{"compound": "Hf2SSe3", "space_group": "P-1", "method": "r2SCAN+rVV10", "hole effective mass m_h* harmonically averaged over directions [m_0]": 0.300}
{"compound": "NiIn2", "space_group": "Fm-3m", "method": "HISS", "atomic volume [Å^3/atom]": 19.2}
{"compound": "Zr2VIn3", "space_group": "R-3m", "method": "PBEsol", "elastic stiffness c13 [GPa]": 70.71, "elastic stiffness c33 [GPa]": 206.8, "elastic stiffness c44 [GPa]": 77.02, "max. atomic spin moment m_s [μ_B]": 0.852, "VRH Poisson's ratio": 0.248, "polycrystalline longitudinal elastic wave velocity v_l [km s⁻¹]": 5.053}
{"compound": "ZnMoN2", "space_group": "P63/mmc", "system": "biaxial ε_∥ = -1.5%, (10-10) plane", "method": "PET-MAD-S 1.6+D3(BJ) (machine-learned potential)", "atomic volume [Å^3/atom]": 9.4}
{"compound": "Ga", "space_group": "Cmcm", "system": "pressurized to 6 GPa", "method": "HSE06", "lowest zone-center optical phonon frequency (negative if imaginary) [cm⁻¹]": 57.19}
{"compound": "InGaSeTe", "space_group": "P3m1", "system": "biaxial ε_∥ = -1.5%, (0001) plane", "method": "rVV10", "atomic volume [Å^3/atom]": 30.7}
{"compound": "BaMg4Ge2Si", "space_group": "P4/mmm", "method": "SevenNet-l3i5 (machine-learned potential)", "remark": "without LO-TO splitting", "highest Γ-point phonon frequency [cm⁻¹]": 214}
{"compound": "TiVGe", "space_group": "I4/mmm", "system": "under uniaxial strain of +1% in the [100] direction, other dimensions fixed", "method": "r2SCAN", "average nearest-neighbor distance [Å]": 2.590, "minimum first-shell coordination distance d_min of Ge [Å]": 2.603, "distance from germanium to the furthest atom in its first coordination sphere [Å]": 2.641}
{"compound": "Cr3MnSn2", "space_group": "P4mm", "method": "r2SCAN", "electronic density of states near the Fermi level (within about 0.2 eV) [states/eV per atom]": 0.943}
{"compound": "In3Al2P2As3", "space_group": "Imm2", "method": "optB88-vdW", "atomic volume [Å^3/atom]": 25.7}
{"compound": "SrNiSi", "space_group": "P4/nmm", "method": "CHGNet 0.3.0 (machine-learned potential)", "remark": "doubtful: it relaxed to a cell whose proportions differ from the given one's by over 8%", "atomic volume [Å^3/atom]": 23.3}
{"compound": "WAs2", "space_group": "C2/m", "system": "+2% uniaxial strain along [010]", "method": "r2SCAN", "lowest zone-center optical phonon frequency (negative if imaginary) [cm⁻¹]": 121.8}
{"compound": "PdO2", "space_group": "R-3m", "system": "same cell size and shape as NiO2", "method": "rVV10", "remark": "without LO-TO splitting", "highest Γ-point phonon frequency [cm⁻¹]": 607}
{"compound": "AgNO3", "space_group": "R-3c", "method": "SevenNet-l3i5 (machine-learned potential)", "remark": "without LO-TO splitting", "highest Γ-point phonon frequency [cm⁻¹]": 1277}
{"compound": "OsSi4P4", "space_group": "P1", "method": "PBEsol", "lowest zone-center optical phonon frequency (negative if imaginary) [cm⁻¹]": 177.6, "mean clamped-ion dielectric constant": 15.14, "directionally averaged long-wavelength refractive index": 3.892}
{"compound": "B8 MgTe", "system": "biaxial ε_∥ = +0.5%, (0001) plane", "method": "r2SCAN", "remark": "doubtful: two programs disagree under PBEsol", "refractive index difference n_e − n_o": 0.006}
{"compound": "RhPdO2 delafossite", "system": "uniaxial strain ∥ [11-20]: -2%", "method": "r2SCAN", "electronic density of states near the Fermi level (within about 0.2 eV) [states/eV per atom]": 0.143, "strain energy E_s [meV atom⁻¹]": 2.162, "σ_uniaxial (tensile > 0) [GPa]": -3.069}
{"compound": "Na3Ag3Sb2", "space_group": "R-3m", "method": "HSE06", "atomic volume [Å^3/atom]": 26.5}
{"compound": "GeSb4Se7", "space_group": "P-3m1", "method": "r2SCAN+rVV10", "remark": "doubtful: the gap is so narrow that the bands may be inverted", "CBM effective mass [m_0]": 0.14}
{"compound": "SnSTe", "space_group": "C2/m", "system": "+1.6% biaxial strain in the (100) plane, other dimensions held", "method": "rev-vdW-DF2", "remark": "without LO-TO splitting", "highest Γ-point phonon frequency [cm⁻¹]": 253}
{"compound": "BeAl2SiN4", "space_group": "I-42m", "method": "revM11", "calculated band gap [eV]": 10.22}
{"compound": "Mg2HgZn5Se8", "space_group": "P3m1", "system": "uniaxial strain ∥ [11-20]: +1.5%", "method": "SevenNet-0 (machine-learned potential)", "lowest zone-center optical phonon frequency (negative if imaginary) [cm⁻¹]": 14.47}
{"compound": "CoNi3Pd2", "space_group": "P3m1", "method": "HSEsol", "magnetization M [μ_B/atom]": 0.82}
{"compound": "PtCu2Sn2", "space_group": "P-6m2", "method": "MS2", "remark": "doubtful: it includes the strain energy of another functional's geometry", "E_form [eV/atom]": -0.15}
{"compound": "RhAg4", "space_group": "I4/m", "system": "uniaxial strain ∥ [001]: +2.4%", "method": "HISS", "atomic volume [Å^3/atom]": 16.8}
{"compound": "YZn3P3", "space_group": "P63/mmc", "method": "PBEsol", "E_form [eV/atom]": -0.62}
{"compound": "W2TiSi2C5", "space_group": "R3m", "method": "PET-MAD-S 1.6 (machine-learned potential)", "polycrystalline shear modulus in the Voigt-Reuss-Hill approximation [GPa]": 96.49, "isotropic Young's modulus in the Voigt–Reuss–Hill (VRH) scheme [GPa]": 250.5, "elastic stiffness c11 [GPa]": 328.9, "elastic stiffness c12 [GPa]": 112.6, "elastic stiffness c13 [GPa]": 142.4, "elastic stiffness c33 [GPa]": 433.4}
{"compound": "TiAu4", "space_group": "I4/mmm", "method": "optB86b-vdW", "electronic density of states near the Fermi level (within about 0.2 eV) [states/eV per atom]": 0.511}
{"compound": "Rb2ZnGeTe4", "space_group": "I-42m", "method": "rSCAN", "E_form [eV/atom]": -0.70}
{"compound": "Sn4SeS3", "space_group": "Cm", "method": "r2SCAN", "ω_max(Γ) of the simulation cell [cm⁻¹]": 289.8, "mixing enthalpy with respect to I4/m SnS and I4/m SnSe [meV atom⁻¹]": 3.223}
{"compound": "ScSeF", "space_group": "Cmcm", "method": "HSE06", "remark": "doubtful: it includes the strain energy of another functional's geometry", "E_form [eV/atom]": -2.87}
{"compound": "Ag2PtCuAl2", "space_group": "C2", "method": "SOGGA11", "remark": "doubtful: the cells may differ in a second way, such as a distortion that only some of them made, so their differences needn't come from the stated change", "atomic volume [Å^3/atom]": 16.2}